DFT results

Task: estimate the r²SCAN+SOC result for a neutral Ca vacancy defect in GaPtCa (P-6m2) (36-atom cell, from the pure elements).
Answer: defect formation enthalpy ΔHf 3.3 eV

Task: estimate the PET-OMAD-S (machine-learned potential) result for a neutral Sb vacancy defect in GaIn₂AsSb₂ (I-4m2) (30-atom cell, from the pure elements).
Answer: defect formation enthalpy ΔHf 2.0 eV

Q: What does MACE-MPA-0+D3(BJ) (machine-learned potential) give for a neutral interstitial Cu atom in Zn₂CdSTe₂ (C222) (24-atom cell, from the pure elements)?
A: The defect formation enthalpy ΔHf is 0.3 eV.

Q: What does DFT (r2SCAN) give for a neutral S-on-Se antisite defect (site 2 of 2) in Cd₇S₄Se₂Te (R3m) (42-atom cell, from the pure elements)?
A: The defect formation enthalpy ΔHf is -0.1 eV.

Q: What does DFT (LDA) give for a neutral B interstitial in rhombohedral BN (50-atom cell, B-rich) (remark: doubtful: it includes the strain energy of another functional's geometry)?
A: The defect formation enthalpy ΔHf is 6.6 eV.

Task: estimate the DFT-PBEsol result for a neutral Mg-on-Th antisite defect in ThMg₂ (Fd-3m) (24-atom cell, Mg-rich).
Answer: defect formation enthalpy ΔHf 0.2 eV

Task: estimate the SevenNet-l3i5 (machine-learned potential) result for a neutral interstitial H atom in Ta₃HfC₂ (P6₃/mmc) (48-atom cell, from the pure elements).
Answer: defect formation enthalpy ΔHf -0.7 eV

Q: What does DFT (r2SCAN) give for a neutral interstitial Cu atom in ZnCdMg₄Se₆ (P2/m) (48-atom cell, from the pure elements) (remark: doubtful)?
A: The defect formation enthalpy ΔHf is 1.0 eV.

Q: What does hybrid DFT (HSE06) give for a neutral W-on-Ti antisite in HfWTi2O8 (C2/m) (36-atom cell, from the pure elements) (remark: doubtful: it includes the strain energy of another functional's geometry)?
A: The defect formation enthalpy ΔHf is 4.6 eV.

Q: What does DFT-PBEsol give for a neutral In vacancy defect (site 2 of 2) in Ga₅In₃P₈ (Pmm2) (32-atom cell, from the pure elements)?
A: The defect formation enthalpy ΔHf is 3.7 eV.

Q: What does hybrid DFT (HSE06) give for a neutral Mo-on-Al antisite (next to 7 Mo and 5 Nb) in Nb5Mo7Pt2Al2 (Pm) (32-atom cell, from the pure elements) (remark: doubtful: it includes the strain energy of another functional's geometry)?
A: The defect formation enthalpy ΔHf is 1.0 eV.

Q: What does hybrid DFT (HSE06) give for a neutral S-on-Se antisite in Sc5Se4S (I4/m) (30-atom cell, from the pure elements) (remark: doubtful: it includes the strain energy of another functional's geometry)?
A: The defect formation enthalpy ΔHf is -0.4 eV.